{"formula": "orthorhombic TaW2", "sg": "Fmmm", "case": "(001) face, 6.7 Å film", "xc": "DFT (PBEsol)", "N(E) within ~0.2 eV of EF [states/eV per atom]": 0.930}
{"formula": "trigonal Zn3SiSe", "sg": "P3m1", "xc": "r2SCAN+D3(BJ)", "enthalpy of formation [eV/atom]": 0.0}